Simulation summary

Compound; Case; Theory; Remark; Result
an In dangling bond (backed by two P and one O) near the interface of Al2O3 on In-terminated InP(001); 0.4 Å into the InP from interface 2, the lower cation-terminated (001) face of InP against Al2O3, total charge +1, reaction: In-H + H on an anion → bare In + H2; HISS; "one path at one site in one model; not checked against measurements"; forward reaction barrier 0.85 eV
O-vacancy defect near the interface between Al2O3 and Ge(001); 2.5 Å into the amorphous Al2O3 from interface 1, the upper (001) face of Ge against Al2O3, total charge +1, reaction: H in the O vacancy → the vacancy + H on a nearby anion; HSE06; "one path at one site in one model; an end point may not be fully relaxed; more than one step, with one saddle converged; the path dips below its start; not checked against measurements"; forward reaction barrier 2.18 eV
O-vacancy defect near the interface between GeO2 and Ge(001); 2.1 Å into the amorphous GeO2 from interface 1, total charge +1, reaction: Ge-H-Ge → Ge-Ge + H on a nearby anion; HSE06; "one path at one site in one model; not checked against measurements"; forward reaction barrier 1.35 eV
V_O near the interfaces of a HfO2/SiO2 bilayer on Si(110); 0.5 Å into the amorphous SiO2 from interface 1, the upper (110) face of Si against SiO2, total charge 0, reaction: Si-Si + H2O → Si-OH + H-Si; RPBE; "one path at one site in one model; more than one step, with one saddle converged; not checked against measurements"; "forward reaction barrier 2.91 eV; reverse barrier 3.33 eV"
a regular Zn-O bond near the interface of amorphous Al2O3 on ZnO(11-20); 0.1 Å into the ZnO from interface 1, total charge 0, reaction: Zn-O + H2 → Zn-H + H-O; HISS; "one path at one site in one model; the reactants have a lower arrangement; not checked against measurements"; "forward reaction barrier 0.16 eV; energy of the final state relative to the initial state -0.22 eV"
a C dangling bond (backed by three Si) near the interface of SiO2 on 4H-SiC(1-100); 1.2 Å into the 4H-SiC from interface 2, total charge 0, reaction: C• + H2 → C-H + H; LC-ωPBE; "one path at one site in one model; the same calculation in HSE06 missed its lab check"; "forward reaction barrier 0.83 eV; reverse barrier 0.81 eV; energy of the final state relative to the initial state 0.01 eV"
an N dangling bond (backed by two Ga and one Al) near the interface of Si3N4 on the polar faces of Al0.25Ga0.75N; 1.0 Å into the Al0.25Ga0.75N from interface 2, the N face, (000-1), of Al0.25Ga0.75N against Si3N4, total charge 0, reaction: N-H → bare N + H on a nearby anion; HSE06; "one path at one site in one model; the bonds that change differ from those named; not checked against measurements"; "forward reaction barrier 0.71 eV; reverse barrier 1.24 eV; energy of the final state relative to the initial state -0.54 eV"
oxygen vacancy (V_O) close to the interface between amorphous HfO2 and amorphous SiO2 (model 2); 5.3 Å into the amorphous SiO2 from interface 1, total charge 0, reaction: Si-Si + H2O → Si-OH + H-Si; HISS; "one path at one site in one model; not checked against measurements"; "forward reaction barrier 1.14 eV; reverse barrier 3.01 eV; energy of the final state relative to the initial state -1.87 eV"
O vacancy near the HfO2/SiO2/Si0.75Ge0.25(001) interface (Si0.75Ge0.25 strained to Si); 2.6 Å into the amorphous SiO2 from interface 1, the upper (001) face of Si0.75Ge0.25 against SiO2, total charge 0, reaction: among the atoms of Si-Si + H2O, a step that breaks Si-H and O-H and forms Si-H and O-H; HSE06; "one path at one site in one model; a more direct path may be much lower; not checked against measurements"; "forward reaction barrier 2.99 eV; reverse barrier 2.99 eV"
As dangling bond (back-bonds to one As, one Ga and one In) near Al2O3 on In0.5Ga0.5As(001) with an As-terminated surface; 1.4 Å into the In0.5Ga0.5As from interface 2, the lower As-terminated (001) face of In0.5Ga0.5As against Al2O3, total charge 0, reaction: As-H + H′2 → As-H′ + HH′; HISS; "one path at one site in one model; an end point may not be fully relaxed; more than one step, with one saddle converged; the path dips below its start; not checked against measurements"; forward reaction barrier 1.04 eV
vacant N site close to the coherent, pseudomorphic Al0.25Ga0.75N/GaN(0001) interface; 1.6 Å into the GaN from interface 1, the Ga face, (0001), of GaN against Al0.25Ga0.75N, total charge +1, reaction: the N vacancy + H2 → 2 H on its cations; HISS; "one path at one site in one model; not checked against measurements"; "forward reaction barrier 0.17 eV; reverse barrier 2.20 eV; energy of the final state relative to the initial state -2.02 eV"
O vacancy in the interface region of SiO2 on relaxed Si0.25Ge0.75(001); 5.4 Å into the amorphous SiO2 from interface 1, total charge 0, reaction: Si-Si + H2 → Si-H + H-Si; r2SCAN; "one path at one site in one model; may include a change elsewhere in the stack; not checked against measurements"; "forward reaction barrier 2.14 eV; reverse barrier 3.20 eV; energy of the final state relative to the initial state -1.06 eV"
O vacancy near the interface of SiO2 on the polar faces of Al0.25Ga0.75N; 1.1 Å into the amorphous SiO2 from interface 2, the N face, (000-1), of Al0.25Ga0.75N against SiO2, total charge +1, reaction: Si-H-Si → Si-Si + H on a nearby anion; r2SCAN; "one path at one site in one model; not checked against measurements"; "forward reaction barrier 2.75 eV; reverse barrier 1.50 eV; energy of the final state relative to the initial state 1.25 eV"
a regular O atom near the interface of amorphous SiO2 on rutile SnO2(101); 5.8 Å into the amorphous SiO2 from interface 1, total charge +1, reaction: O-H → H on another O, sought towards the channel's middle; HSE06; "one path at one site in one model; not checked against measurements"; "forward reaction barrier 0.56 eV; reverse barrier 1.06 eV; energy of the final state relative to the initial state -0.50 eV"
an O vacancy near the interface of amorphous HfO2 on amorphous In3GaZn2O8; 2.0 Å into the amorphous In3GaZn2O8 from interface 2, total charge 0, reaction: the O vacancy + H2 → 2 H on its cations; r²SCAN+rVV10; "one path at one site in one model; only one step of a longer route, starting from an intermediate; not checked against measurements"; "forward reaction barrier 0.62 eV; reverse barrier 0.78 eV; energy of the final state relative to the initial state -0.15 eV"
non-defective Al–O bond near the interface of amorphous Al2O3 on the SnO(001) surface; 1.5 Å into the amorphous Al2O3 from interface 1, total charge 0, reaction: Al-O + H2 → Al-H + H-O; RPBE; "one path at one site in one model; not checked against measurements"; "forward reaction barrier 0.41 eV; reverse barrier 0.52 eV; energy of the final state relative to the initial state -0.11 eV"